Computed values

| Compound | Case | Theory | Remark | Result |
|---|---|---|---|---|
| germanium-doped InAlP2 (P-4m2) containing 6.8×10²⁰ cm⁻³ of substitutional Ge_Al (6.25% of that sublattice) | ordered alloy, periodically repeated neutral dopants, lattice constants fixed at the undoped r2SCAN values, no SOC | r2SCAN | not checked against measurements | calculated mean energy of the in-gap dopant band (majority spin, VBM = 0) 1.54 eV; calculated E_min − E_VBM for the majority-spin impurity band in the gap 1.35 eV; calculated top of the majority-spin in-gap impurity band relative to the VBM 1.64 eV; occupation of the spin-up (majority) impurity band in the bandgap 98 %; dopant (Ge) contribution to the spin-majority defect band in the gap 28 %; projection of the spin-up (majority) in-gap impurity band onto the atoms adjacent to Ge 43 % |
| Cl-doped 2H-MoS2 (P63/mmc, 6.25% of S sites substituted, 2.3×10²¹ cm⁻³) | bulk layered material, dopants in the neutral charge state, periodically repeated, pristine-host r2SCAN+rVV10 cell, 3m point symmetry at the dopant site, without SOC | HSE06 on r²SCAN+rVV10 geometries | not checked against measurements; another form is close in energy, and other methods may prefer it | calculated mean energy of the in-gap dopant band (majority spin, VBM = 0) 1.05 eV; calculated E_min − E_VBM for the majority-spin impurity band in the gap 0.56 eV; calculated top of the majority-spin in-gap impurity band relative to the VBM 1.73 eV; occupation of the spin-up (majority) impurity band in the bandgap 89 %; dopant (Cl) contribution to the spin-majority defect band in the gap 9 %; projection of the spin-up (majority) in-gap impurity band onto the atoms adjacent to Cl 76 % |
| Pb-doped InGaZnO4 (R3m, 11.1% of In sites substituted, 1.4×10²¹ cm⁻³) | crystal with separate Ga and Zn layers, neutral dopants in a periodic supercell, undoped r2SCAN lattice parameters, without SOC | HSE06 on r²SCAN geometries | not checked against measurements | calculated mean energy of the in-gap dopant band (majority spin, VBM = 0) 1.97 eV; calculated E_min − E_VBM for the majority-spin impurity band in the gap 1.64 eV; calculated top of the majority-spin in-gap impurity band relative to the VBM 2.04 eV; occupation of the spin-up (majority) impurity band in the bandgap 100 %; dopant (Pb) contribution to the spin-majority defect band in the gap 37 %; projection of the spin-up (majority) in-gap impurity band onto the atoms adjacent to Pb 50 % |
| InGaZnO4 (R3m) doped with lead to 7.7×10²⁰ atoms/cm³ (6.25% of the indium sites) | Ga/Zn layer-ordered crystal, periodic neutral dopants, pristine r2SCAN cell, no SOC | LAK on r²SCAN geometries | not checked against measurements; its carriers are neither clearly free nor bound | calculated mean energy of the in-gap dopant band (majority spin, VBM = 0) 1.40 eV; calculated E_min − E_VBM for the majority-spin impurity band in the gap 1.18 eV; calculated top of the majority-spin in-gap impurity band relative to the VBM 1.45 eV; occupation of the spin-up (majority) impurity band in the bandgap 100 %; dopant (Pb) contribution to the spin-majority defect band in the gap 34 %; projection of the spin-up (majority) in-gap impurity band onto the atoms adjacent to Pb 51 % |
| Zn-doped 3C-SiC (F-43m, 7.6×10²⁰ cm⁻³, 1.56% of Si sites substituted) | periodically repeated neutral dopants, lattice constants fixed at the undoped r2SCAN values, no SOC | LAK on r²SCAN geometries | not checked against measurements; the valence band edge is ill-defined | calculated mean energy of the in-gap dopant band (majority spin, VBM = 0) 0.10 eV; calculated E_min − E_VBM for the majority-spin impurity band in the gap 0.03 eV; calculated top of the majority-spin in-gap impurity band relative to the VBM 0.17 eV; occupation of the spin-up (majority) impurity band in the bandgap 100 %; dopant (Zn) contribution to the spin-majority defect band in the gap 10 %; projection of the spin-up (majority) in-gap impurity band onto the atoms adjacent to Zn 28 % |
| Ge (Fd-3m) with Mn on 1.56% of the Ge sites (6.8×10²⁰ cm⁻³) | periodic array of neutral dopants, at the undoped r2SCAN lattice, no spin-orbit coupling, conduction band edge taken at L | HSE06 on r²SCAN geometries | not checked against measurements; its carriers are neither clearly free nor bound; the valence band edge is ill-defined | calculated mean energy of the in-gap dopant band (majority spin, VBM = 0) 0.28 eV; calculated E_min − E_VBM for the majority-spin impurity band in the gap 0.04 eV; calculated top of the majority-spin in-gap impurity band relative to the VBM 0.54 eV; occupation of the spin-up (majority) impurity band in the bandgap 0.0 %; dopant (Mn) contribution to the spin-majority defect band in the gap 12 %; projection of the spin-up (majority) in-gap impurity band onto the atoms adjacent to Mn 25 % |